Computed values

polar orthorhombic (Pca21) HfO₂ with Sc on 12.5% of the cation sites and compensating vacancies on 3.12% of the O sites, (001) epitaxial film, biaxial strain of -2%, alloy modelled by one Hf₂₈Sc₄O₆₂ SQS, spatially uniform switching by oxygen transit through the metal planes, via Pbcm | PBEsol (remark: the same calculation in r2SCAN+rVV10 missed its lab check; includes an atom's hop to another site; real films switch at far lower fields) | E_c (intrinsic, max. path slope, forward) 17.1 MV/cm | theoretical intrinsic coercivity from the steepest slope of the polarization-reversal path, backward 17.3 MV/cm
interstitial H near the interface of Al2O3 on As-terminated GaAs(001), 2.4 Å into the GaAs from interface 2, the lower As-terminated (001) face of GaAs against Al2O3, bonded to 1 As at charge +1, bonded to 1 Ga at charge -1 | HSE06 (remark: one site in one model; its depth differs with its charge) | total spin moment in charge state -1 0.00 μ_B | shortest bond length of the H atom, to Ga, charge state -1 1.620 angstrom | IAO charge of the H atom, charge state -1 -0.16 e
second transition state in the aqueous cleavage of the Si-N bond of Si(OSiH3)3-NHSiH3 (a cluster model of silicon oxynitride) by OH⁻ with N(CH3)4⁺, 3 further explicit waters, etchant at 1 mol/L, its parts already together, associative path; at this point: Si-N breaks and 2 H transfers | ωB97M-V/SMD//B3LYP-D4 | Si-N Wiberg bond order (bond to the leaving group) 0.49 | intrinsic atomic orbital (IAO) charge on the Si center 1.81 e | IAO partial charge of the leaving nitrogen atom -1.03 e
Na₂Si₂O₅ in the amorphous state, reaction Na-O + NH3 → Na-NH2 + H-O of one molecule with one Na-O bond, at one 2.27 Å bond chosen for a low-lying TS, where the attacked Na has 4 O neighbors and the leaving O has 1 Si and 3 Na, at 88°, 120° and 139° to the bond | rev-vdW-DF2 on r2SCAN+rVV10 geometries (remark: barely checked against measurements; a learned potential made the glass; other bonds change too; probably about 0.2 eV too low, to judge by coupled cluster on molecules; the search is unsure in glasses with a metal; a higher saddle may lie on the way) | activation barrier ΔE‡ referenced to the molecule's most stable precursor state at the bond 1.22 eV
crystalline AlAs (F-43m) containing 6.25 C_Al impurities per hundred Al sites (1.4×10²¹ cm⁻³), periodic neutral impurities, r2SCAN lattice of the undoped host, spin-orbit coupling neglected | LAK on r2SCAN geometries (remark: not checked against measurements; one dopant per cell can't show mixed charge states) | number of free carriers per dopant atom in the host bands 0.00
the reaction SiH2I2* → SiHI2* + H* on Si-terminated tetragonal MoSi2(112) precovered with 9.7 CO per nm², 1.24 nm² cell | harmonic transition-state theory on rev-vdW-DF2 (remark: this method missed its lab check on clean surfaces' barriers; the layer has a lower arrangement that the search missed; the surface itself rearranges; counts from the reactant's rearranged layer; the top may be too high, as its layer is in a higher form than the reactant's; may include a further rebuilding of the surface) | log10 of the reactive sticking coefficient at 300 °C, neglecting site blocking by the layer -30.9
the reaction Mo(CH2CHCH2)Cp(CO)2(g) + 16/3 O3(g) → Mo(s) + 8 CO2(g) + 2 CO(g) + 5 H2(g) | rev-vdW-DF2 (remark: this method missed its lab check, putting depositions too far uphill) | electronic energy of reaction -36.93 eV | Gibbs reaction energy at 200 °C, all gases at 1 bar each -42.99 eV | Gibbs reaction energy at 300 °C, all gases at 1 bar each -44.10 eV | Gibbs reaction energy at 400 °C, all gases at 1 bar each -45.21 eV
reaction Ti(N(CH3)2)3(Cp)* → Ti(N(CH3)2)2(Cp)* + N(CH3)2* on Si-terminated C54-TiSi2(111) precovered with 17.6 Ti per nm², periodic surface cell of 1.82 square nanometres | optB88-vdW//rev-vdW-DF2 (remark: the same calculation in rev-vdW-DF2 missed its lab check on clean surfaces' barriers; the surface itself rearranges; it binds differently on the clean surface) | ΔΔE_TS (covered − clean, each vs. gas phase) -2.38 eV
amorphous Ga-Zn mixed oxide with a molar Ga-to-Zn ratio of 2:1, O atom (neighbours Ga at 1.88 Å (which has 4 O), Ga at 1.91 Å (4 O), Ga at 1.91 Å (4 O); 2.65 Å from the defect) at interstitial H (charge -1; as H on metal; nearest metals Zn at 1.7 Å, Zn at 1.7 Å, Ga at 2.5 Å, Ga at 3.1 Å and Ga at 3.3 Å) | HSE06 ΔSCF on r2SCAN geometries (remark: not checked against measurements; a learned potential made the glass; usually not the lowest form at this charge; includes a lasting rearrangement of the glass; without the cell's charged background, about 0.2 eV higher per unit of positive charge) | O 1s core-level binding energy shift relative to the O average in the defect-free film 0.59 eV
partially F-exchanged Cl–Si(100)-(2×1), one Cl per dimer atom before 6.8 exchanges of Cl for F per nm², one impact of a neutral 25 eV Ar atom, normal incidence, impact parameter 1.31 Å to Si (2.5 Å below the top) and 0.63 Å to another Si (3.8 Å below the top), slab at 0 K, depths below the host's highest atom, negative above it | r2SCAN molecular dynamics (remark: one trajectory, not a mean) | change in potential energy ΔU at t = 541.1 fs 12.42 eV
amorphous In-Ga oxide (In:Ga = 2:1), Ga atom (bonded to 4 O; to 5 O without the defect; 2.71 Å from the defect) at an O vacancy (charge 0; the missing O was bonded to 1 In and 2 Ga; nearest metals In at 1.8 Å, Ga at 1.8 Å, Ga at 2.7 Å, Ga at 3.0 Å and In at 3.6 Å) | r2SCAN (remark: not checked against measurements; a learned potential made the glass; the structure isn't a minimum in HSE06; it may ionize in a larger cell; with the core hole its sign may differ) | initial-state Ga 1s core-level shift (CLS) from the mean Ga binding energy in the defect-free film 0.30 eV | initial-state Ga 1s core-level binding energy shift relative to the same atom in the defect-free structure 0.48 eV
the reaction AlH(hfac)* → AlH* + hfac* on Cu(111), hfac: hexafluoroacetylacetonate | harmonic transition-state theory on optB88-vdW//rev-vdW-DF2 (remark: the same calculation in rev-vdW-DF2 missed its lab check on barriers; a much lower path may exist) | log10 k_f(200 °C) in s⁻¹ -13.3 | log10 k_f(300 °C) in s⁻¹ -8.7 | log10 k_f(400 °C) in s⁻¹ -5.5 | log10 of the site-normalized backward rate constant in s⁻¹ at unit coverages, 300 °C 5.7
InGaZnO₄ in the amorphous state, one Ne atom, at one cell's bottleneck, in a ring of 2 Ga, 3 In, 1 Zn and 6 O atoms, centred 1.75 Å from the nearest atom of the undisturbed glass, closest contact Ne to O 2.27 Å | rev-vdW-DF2 on r2SCAN+rVV10 geometries (remark: not checked against measurements; a learned potential made the glass; bonds of the glass change; a lower path may be missing) | activation energy of permeability (peak of the lowest-barrier path across the glass, gas-phase reference) 2.79 eV | percolation barrier for diffusion through the glass, measured from the deepest site 1.95 eV
brookite TiO2 with 1 Ce for Ti in 16 formula units, stress-free, space group P1 | r2SCAN+rVV10 (remark: not checked against measurements; the brookite cell's phonons weren't tested) | average bond length d_av of Ti 1.945 angstrom | effective coordination number (ECN) of titanium 5.7 | average bond length d_av of Ce 2.192 angstrom | effective coordination number (ECN) of cerium 5.8
monoclinic Ga₂O₃, complex formed by aluminum incorporated on the gallium sublattice and beryllium incorporated on the gallium sublattice, charge +1, spin 1, on the Ga site with 4 O at a mean 1.84 Å and the Ga site with 6 O at a mean 2.00 Å, about C1 symmetry, nucleus: Al with 6 O at 1.89 to 2.00 Å, part of the defect, 4.58 Å from the atom with the most spin | DD-PBE0 on HSE06 geometries | ²⁷Al C_Q 2.36 MHz | site spin magnetisation (Voronoi-cell integration) 0.000 electrons
Ga vacancy near the pseudomorphic Al₀.₅Ga₀.₅N/GaN(0001) interface, 6.2 Å deep in GaN from interface 1, the Ga-polar (0001) face of GaN in contact with Al₀.₅Ga₀.₅N, 4-fold N coordinated | HSE06 (remark: one site in one model; a metastable level; a broken-symmetry spin state; this method missed its lab check) | position of the vertical +1 → 0 level above the top of the valence band of GaN 1.07 eV | reorganisation energy released in charge state 0 after vertical charge transition from +1 0.37 eV | position of the vertical 0 → +1 level above the top of the valence band of GaN 0.24 eV | reorganisation energy released in charge state +1 after vertical charge transition from 0 0.46 eV | configuration coordinate displacement ΔQ for the +1/0 transition 1.8 amu^½ Å